{"formula": "TiTa8", "sg": "#139", "xc": "r2SCAN", "volume [Å³/atom]": 17.9}